* Ba2 P1 Sb1 Zn1 in P2$_1$/m: hybrid DFT (HSE06) calculated energy band gap 0.95 eV
* Li3USn2S6 in C2/m: DFT (r2SCAN) m*$_{DOS}$ (electrons) 8.4 m_0, CB effective density of states at 300 K 6.1e+20 cm^-3, separation between the lowest conduction band and the next one of the same spin 0.00 eV, effective mass (holes) 0.67 m_0, valence-band density-of-states effective mass 0.98 m_0, effective valence band density of states (300 K) 2.4e+19 cm^-3
* Cu2 Pd7 in P$\bar{3}$1m: DFT (r2SCAN) mean Pd Bader volume 15.1 Å^3, mean Cu Bader volume 11.4 Å^3
* Hf2 S4 Sr1 in Cmcm: DFT (r2SCAN) real dielectric function ε$_1$(633 nm) 5.0, ε$_2$ at 633 nm 4.1